Calculated properties

| crystal | symmetry | system | theory | remark | result |
|---|---|---|---|---|---|
| Au₄Li₃ | Immm | - | DFT-HSE06 | - | density of states within about 0.4 eV of the Fermi level 0.211 states/eV per atom |
| BCrW | Immm | neutral W vacancy, 30-atom cell | N12 | - | density of states within about 0.4 eV of the Fermi level 0.576 states/eV per atom |
| MoPt₂Si₃ | Pmc2₁ | - | SCAN+rVV10 | - | density of states within about 0.4 eV of the Fermi level 0.193 states/eV per atom |
| La3Pt2Zn4 | C2/m | - | DFT-r2SCAN | - | density of states within about 0.4 eV of the Fermi level 0.697 states/eV per atom |
| Sc2Ni5Cu5 | Pmmm | neutral Sc interstitial, 24-atom cell | DFT-PBEsol | - | density of states within about 0.4 eV of the Fermi level 0.687 states/eV per atom |
| ScPdNi4 | F-43m | neutral Pd-on-Ni antisite, 24-atom cell | HISS | - | density of states within about 0.4 eV of the Fermi level 0.581 states/eV per atom |
| C₄OZr₈ | P-4m2 | - | DFT (LDA) | - | density of states within about 0.4 eV of the Fermi level 0.546 states/eV per atom |
| Nb12Al3Sn | Pmmm | - | optB88-vdW | - | density of states within about 0.4 eV of the Fermi level 1.199 states/eV per atom |
| Cu₆NiPt₅ | Immm | - | DFT-PBEsol | - | density of states within about 0.4 eV of the Fermi level 1.216 states/eV per atom |
| InRu₃Sc₂ | Cmmm | neutral In-on-Sc antisite defect, 24-atom cell | DFT-PBEsol | - | density of states within about 0.4 eV of the Fermi level 0.957 states/eV per atom |
| InY₈Zn₂ | C2/m | - | DFT-HSE06 | - | density of states within about 0.4 eV of the Fermi level 0.673 states/eV per atom |
| SbSiV | P4/nmm | neutral vanadium vacancy, 24-atom cell | DFT-HSE06 | - | density of states within about 0.4 eV of the Fermi level 0.260 states/eV per atom |
| B₄Ir₃Rh₃Sc₂ | P2/m | Fe at the Ir position (site 1 of 2), 1 in 6 | r²SCAN+rVV10 | - | density of states within about 0.4 eV of the Fermi level 0.358 states/eV per atom |
| CuPt₂Zn | I4/mmm | neutral Zn-on-Pt antisite defect, 32-atom cell | r²SCAN+SOC | - | density of states within about 0.4 eV of the Fermi level 0.361 states/eV per atom |
| Nb₂PZr | Cmcm | neutral Zr-on-Nb antisite defect, 24-atom cell | DFT-HSE06 | - | density of states within about 0.4 eV of the Fermi level 0.393 states/eV per atom |
| O₂PbPd | Imma | Cr at the Pd position, 1 in 8 | DFT-r2SCAN | - | density of states within about 0.4 eV of the Fermi level 0.084 states/eV per atom; spin polarisation near the Fermi level 15.03 %; net spin moment of the cell 3.972 μB; largest spin moment on one atom 3.018 μB |
| Cu₃Ni₄ | I4/mmm | neutral Cu vacancy (next to 8 Cu and 4 Ni), 35-atom cell | DFT-PBEsol | - | density of states within about 0.4 eV of the Fermi level 1.186 states/eV per atom; spin polarisation near the Fermi level -43.12 %; net spin moment of the cell 8.759 μB; largest spin moment on one atom 0.490 μB |
| HfN₃Ti₂ | P-1 | neutral H interstitial defect, 24-atom cell | HSE12 | - | density of states within about 0.4 eV of the Fermi level 0.285 states/eV per atom |
| Sc2HfZn6 | P6/mmm | neutral Zn vacancy, 27-atom cell | r²SCAN+SOC | - | density of states within about 0.4 eV of the Fermi level 0.645 states/eV per atom |
| Co₅MoTi₆ | C2/m | Ir at the Co position (site 2 of 3), 1 in 15 | r²SCAN+rVV10 | doubtful: the cells may be in different spin or electronic states, so their differences needn't come from the stated change | density of states within about 0.4 eV of the Fermi level 0.567 states/eV per atom; net spin moment of the cell 8.861 μB |
| CaCu₄Mg₂ | I4/mcm | - | DFT-r2SCAN | - | density of states within about 0.4 eV of the Fermi level 0.397 states/eV per atom |
| orthorhombic PtSi | - | Li at the Pt position, 1 in 16 | SOGGA | - | density of states within about 0.4 eV of the Fermi level 0.256 states/eV per atom |
| cubic CTi₂ | - | neutral Ti vacancy, 24-atom cell | DFT-r2SCAN | - | density of states within about 0.4 eV of the Fermi level 0.647 states/eV per atom |
| NbS₈W₃ | Pm | - | r²SCAN+D3(BJ) | - | density of states within about 0.4 eV of the Fermi level 0.252 states/eV per atom |